We ran rev-vdW-DF2 on the reaction of adsorbed CpTiCl3 with adsorbed AlCl3 to give adsorbed CpTiCl2 and AlCl4 on Al3Ti(110) with Al termination (remark: this method missed its lab check; a lower path, on which other bonds change too, may exist) and found that its reaction barrier referenced to the separately adsorbed reactants is 0.50 eV.

When the reaction H2O* + I* → HI* + OH* on Ru(0001) is calculated with RPBE//rev-vdW-DF2, the reaction barrier referenced to the separately adsorbed reactants is 1.98 eV.

We ran RPBE//rev-vdW-DF2 on H2O_ads + O_ads → 2 OH_ads over Mo3Si(110) with Si termination (remark: a lower minimum lies just before the saddle; the top lies below the separated reactants or products) and found that its reaction barrier referenced to the separately adsorbed reactants is -0.12 eV.

When the reaction ZrCl4* + H* → ZrCl3* + HCl* on Si-terminated ZrSi2(021) (axes c < a < b) is calculated with rev-vdW-DF2 (remark: this method missed its lab check; the saddle is mainly another motion than the bond's breaking), the reaction barrier referenced to the separately adsorbed reactants is 1.51 eV.